Compound  Space group  System  Method  Remark  Result
NbGeTe4  Cmc2_1  -  r2SCAN meta-GGA  -  near-Fermi-level density of states (DOS, window half-width ≈ 0.4 eV) 0.410 states/eV per atom
CoAu2Zn5  -  (100) film, about 8 Å thick (on the ordered crystal's own axes), with Ag for the outermost Au  DFT (PBEsol)  -  ⟨d_NN⟩ 2.523 Å; geometric thickness (center to center of the outermost atoms) 6.137 Å; separation between a replacement atom and the closest atom in the rest of the thin film 2.657 Å
HfSnS2  R-3m  (11-20) face, 13.9 Å thick film  TM  -  work function 4.22 eV
Ta4WCr  P4/mmm  (110) face, 4.5 Å thick film  r2SCAN meta-GGA  -  work function 4.64 eV
Al  I4/mmm  Be_Al, sublattice concentration 1/36  r2SCAN-L  -  near-Fermi-level density of states (DOS, window half-width ≈ 0.4 eV) 0.359 states/eV per atom
Na2ScO6I  R-3  (11-20) face, 11.0 Å thick film  DFT-LDA  -  IP 6.56 eV
BaCu2Al  -  slab model of the (11-20) surface, slab thickness of about 13 Å, indexed in the ordered cell, Ba atoms nearest the surface replaced with La  WC  -  near-Fermi-level density of states (DOS, window half-width ≈ 0.2 eV) 0.713 states/eV per atom
Sc8RuCu2  C2/m  (110) face, 13.4 Å thick film  HSEsol  -  near-Fermi-level density of states (DOS, window half-width ≈ 0.2 eV) 0.578 states/eV per atom
GeTe  -  (100) film, about 12 Å thick  DFT (PBEsol)  -  calculated minimum direct energy gap 0.463 eV
Ba2ScAgO4  P4/mmm  Cd_Sc, sublattice concentration 1/4  SevenNet-0+D3(BJ) (machine-learned potential)  -  substitution energy E_sub 7.76 eV
Hg2Zn3S4Se  Cm  (010) face, 3.9 Å thick film  BEEF-vdW  doubtful: it includes the strain energy of another functional's geometry  γ_surf 0.26 J/m2
Hf2Nb3C5  C2/m  Zr_Nb (site 2 of 2), sublattice concentration 1/9  r2SCAN meta-GGA  -  unit-cell edge length a 5.576 Å; cell parameter along the b axis 3.219 Å; c-axis lattice parameter 13.30 Å; average distance from the dopant site to its 6 nearest neighbors 2.296 Å; relative change in volume per atom 0.951 %
Rb2YScS4  P-3m1  (11-20) face, 7.8 Å thick film  BEEF-vdW  -  IP 4.64 eV
HfGe3Si2N8  C2/m  neutral Hf_Si, periodic cell with 28 atoms  vdW-DF3-opt2  -  calculated width of the largest electronic gap close to E_F 0.511 eV; calculated gap between the highest occupied and lowest unoccupied levels 0.511 eV
Sc3Mo4  I4/mmm  -  AM05  -  near-Fermi-level density of states (DOS, window half-width ≈ 0.2 eV) 1.003 states/eV per atom
PtNi2Al3  P4/mmm  Ga_Al (14-fold site), sublattice concentration 1/12  r2SCAN meta-GGA  -  near-Fermi-level density of states (DOS, window half-width ≈ 0.4 eV) 0.388 states/eV per atom
HfPdSi  Pnma  Ta substituting for Hf, 1 in 16  r2SCAN meta-GGA  -  calculated gap between the highest occupied and lowest unoccupied levels 0.000 eV
MgMnCu2S4  I-42m  -  r2SCAN+rVV10  -  near-Fermi-level density of states (DOS, window half-width ≈ 0.2 eV) 0.357 states/eV per atom; spin polarization around the Fermi energy 98.11 %; maximum atom-resolved spin moment 3.752 μB
Cs2BaCd2Te4  P-1  Se_Te (3-fold site), sublattice concentration 1/12  r2SCAN meta-GGA  -  unit-cell edge length a 4.784 Å; cell parameter along the b axis 9.251 Å; c-axis lattice parameter 9.442 Å; average distance from the dopant site to its 3 nearest neighbors 2.779 Å; relative change in volume per atom -1.034 %
NpS  Fm-3m  neutral Np vacancy, 32-atom cell  PBEsol+D3(BJ)-ATM  doubtful  total magnetic moment per cell 58.97 μB
MgMoSe4  P2/c  -  DFT (PBEsol)  -  near-Fermi-level density of states (DOS, window half-width ≈ 0.4 eV) 0.468 states/eV per atom
Sc4ZrPd5  P4/mmm  (101) surface, 9.5 Å film  DFT (PBEsol)  -  γ_surf 1.77 J/m2
MnC2O6  R-3  -  HISS  -  maximum atom-resolved spin moment 2.842 μB
Ni2Al  Pnma  -  DFT (PBEsol)  -  volume 11.2 Å^3/atom